DFT results

Crystal  Space group  Theory  Result
Ac(OH)2Br  P21/m  r2SCAN  nearest neighbours (O–H) 0.97 Å; nearest neighbours (Ac–O) 2.54 Å; nearest neighbours (H–Br) 2.77 Å
CaAg3Al3  P21/m  r2SCAN  nearest neighbours (Ag–Al) 2.59 Å; nearest neighbours (Ca–Ag) 3.03 Å
RbKNa2I4  P2/m  r2SCAN+rVV10  nearest neighbours (Na–I) 3.23 Å; nearest neighbours (K–I) 3.51 Å; nearest neighbours (Rb–I) 3.56 Å
LaCoZnGa2  P4/mmm  r2SCAN  nearest neighbours (Co–Ga) 2.28 Å; nearest neighbours (Co–Zn) 2.31 Å; nearest neighbours (La–Zn) 3.22 Å
Hf<sub>2</sub>MoPt  Fm-3m  r2SCAN  nearest neighbours (Hf–Mo) 2.85 Å; nearest neighbours (Hf–Pt) 2.85 Å
Tm5Pd2In4  Pbam  r2SCAN  nearest neighbours (Tm–Pd) 2.78 Å; nearest neighbours (Pd–In) 2.91 Å; nearest neighbours (Tm–In) 3.16 Å
Ca2Ni5Sb3  Cmc21  r2SCAN  nearest neighbours (Ni–Sb) 2.46 Å; nearest neighbours (Ni–Ni) 2.47 Å; nearest neighbours (Ca–Ni) 2.90 Å
HfNi<sub>4</sub>Cu  F-43m  r2SCAN  nearest neighbours (Ni–Ni) 2.33 Å; nearest neighbours (Hf–Ni) 2.75 Å; nearest neighbours (Ni–Cu) 2.75 Å
EuAu<sub>5</sub>In  I-4m2  r2SCAN  nearest neighbours (Au–In) 2.73 Å; nearest neighbours (Au–Au) 2.81 Å; nearest neighbours (Eu–Au) 3.13 Å
Na<sub>2</sub>HF  R-3m  r2SCAN  nearest neighbours (Na–F) 2.32 Å; nearest neighbours (Na–H) 2.36 Å
CaYbC<sub>2</sub>Br  P-1  r2SCAN  nearest neighbours (C–C) 1.29 Å; nearest neighbours (Yb–C) 2.32 Å; nearest neighbours (Ca–C) 2.39 Å; nearest neighbours (Ca–Br) 3.02 Å
BaMgAu<sub>2</sub>Zn<sub>2</sub>  P-3m1  r2SCAN  nearest neighbours (Au–Zn) 2.62 Å; nearest neighbours (Mg–Zn) 2.94 Å; nearest neighbours (Ba–Au) 3.56 Å
KLiPbCl6  P312  r2SCAN+rVV10  nearest neighbours (Li–Cl) 2.55 Å; nearest neighbours (Pb–Cl) 2.55 Å; nearest neighbours (K–Cl) 3.08 Å
Zr<sub>5</sub>S<sub>2</sub>  C2/c  r2SCAN  nearest neighbours (Zr–S) 2.55 Å
CoAuSe<sub>2</sub>  P6<sub>3</sub>/mmc  r2SCAN  nearest neighbours (Co–Se) 2.37 Å; nearest neighbours (Au–Se) 2.43 Å
C<sub>17</sub>H<sub>10</sub>FN<sub>3</sub>O<sub>2</sub>  P-1  r2SCAN+rVV10  nearest neighbours (C–H) 1.08 Å; nearest neighbours (C–O) 1.21 Å; nearest neighbours (N–N) 1.30 Å; nearest neighbours (C–C) 1.36 Å; nearest neighbours (C–F) 1.36 Å; nearest neighbours (C–N) 1.36 Å